DFT results

Ru3RhAl4 in P4/mmm, P4/mmm order with 33% unlike pairs | r²SCAN (remark: doubtful) | electronic DOS in a window of about ±0.4 eV centered on the Fermi energy 0.550 states/eV per atom
MnCuCo2Pt2Ni2 in P4/mmm | r²SCAN | electronic DOS in a window of about ±0.4 eV centered on the Fermi energy 0.742 states/eV per atom | spin polarisation in the vicinity of the Fermi level -48.13 % | maximum site-projected spin moment 3.706 μ_B
Ti7CN6 in R-3m, +2.4% uniaxial strain along [0001] | LDA | electronic DOS in a window of about ±0.4 eV centered on the Fermi energy 0.403 states/eV per atom
Ta3Nb3V2N8 in P3m1, -3% uniaxial strain along [11-20] | GGA-PBE | electronic DOS in a window of about ±0.4 eV centered on the Fermi energy 0.119 states/eV per atom
FeGe2 in Fmmm, at 20 GPa | GGA-PBE | electronic DOS in a window of about ±0.4 eV centered on the Fermi energy 0.443 states/eV per atom | maximum site-projected spin moment 1.082 μ_B; vs experiment: FeGe2 (I4/mcm) at ambient pressure: ordered moment = 1 μB (for Fe, 4.2 K, approximate)
skutterudite NiAs3 | GGA-PBE | electronic DOS in a window of about ±0.4 eV centered on the Fermi energy 0.495 states/eV per atom
TaNbO4 in P21/c, on the lattice of TaIrO4 | GGA-PBE | electronic DOS in a window of about ±0.4 eV centered on the Fermi energy 0.744 states/eV per atom
Ni in Fm-3m, no spin | GGA-PBEsol (remark: doubtful) | electronic DOS in a window of about ±0.4 eV centered on the Fermi energy 2.118 states/eV per atom
Ta5N6 in P63/mcm | GGA-PBEsol (remark: doubtful) | electronic DOS in a window of about ±0.4 eV centered on the Fermi energy 0.274 states/eV per atom
Ti6AlSiC4 in P-6m2 | MS2 | electronic DOS in a window of about ±0.4 eV centered on the Fermi energy 0.287 states/eV per atom
Hf2ZrC3 in Fmmm | GGA-PBEsol | electronic DOS in a window of about ±0.4 eV centered on the Fermi energy 0.143 states/eV per atom
HfTiSiGe in Pmma | r²SCAN | electronic DOS in a window of about ±0.4 eV centered on the Fermi energy 0.490 states/eV per atom
TaSnPt2Te8 in P2/m, -0.75% biaxial strain in the (001) plane | vdW-DF-cx | electronic DOS in a window of about ±0.4 eV centered on the Fermi energy 0.566 states/eV per atom
PtNi3Ge4 in Pmc21, +4.5% uniaxial strain along [100], other dimensions held | LDA | electronic DOS in a window of about ±0.4 eV centered on the Fermi energy 0.322 states/eV per atom | uniaxial normal stress (compression negative) 8.891 GPa
GdFeO3-type SrRuO3 | WC | electronic DOS in a window of about ±0.4 eV centered on the Fermi energy 0.846 states/eV per atom
4Hb-TaSe2 | GGA-PBEsol | electronic DOS in a window of about ±0.4 eV centered on the Fermi energy 0.533 states/eV per atom
Mg5AgAuZn5 in Pm | GGA-PBE (remark: doubtful: the average over energy may be far from the value at the Fermi level itself, and can even change the other way) | electronic DOS in a window of about ±0.4 eV centered on the Fermi energy 0.324 states/eV per atom
Li3FeN2 in Ibam, +1.2% uniaxial strain along [010] | GGA-PBEsol | electronic DOS in a window of about ±0.4 eV centered on the Fermi energy 0.368 states/eV per atom | spin polarisation in the vicinity of the Fermi level -33.19 % | maximum site-projected spin moment 0.655 μ_B | strain energy Es 0.692 meV per atom | uniaxial normal stress (compression negative) 2.820 GPa
Si3C2Ge in P3m1, at 5 GPa | GFN1-xTB (tight binding) | electronic DOS in a window of about ±0.4 eV centered on the Fermi energy 0.138 states/eV per atom
spinel CuAl2O4, on the lattice of CuGa2O4 | LDA | electronic DOS in a window of about ±0.4 eV centered on the Fermi energy 0.542 states/eV per atom | spin polarisation in the vicinity of the Fermi level -58.12 % | maximum site-projected spin moment 0.613 μ_B
LiAg3Ir2O6 in C2/m, -3% uniaxial strain along [010], other dimensions held | GGA-PBE | electronic DOS in a window of about ±0.4 eV centered on the Fermi energy 0.485 states/eV per atom | spin polarisation in the vicinity of the Fermi level -41.15 % | maximum site-projected spin moment 0.627 μ_B | strain energy Es 5.111 meV per atom | uniaxial normal stress (compression negative) -3.685 GPa
La3FeAl2O9 in P4/mmm | revPBE | electronic DOS in a window of about ±0.4 eV centered on the Fermi energy 0.186 states/eV per atom | spin polarisation in the vicinity of the Fermi level -58.54 %
In7N5As2 in R3m | GGA-PBEsol | electronic DOS in a window of about ±0.4 eV centered on the Fermi energy 0.132 states/eV per atom
Cu15Al4 in P4/mmm, -3% biaxial strain in the (001) plane | LDA | electronic DOS in a window of about ±0.4 eV centered on the Fermi energy 0.292 states/eV per atom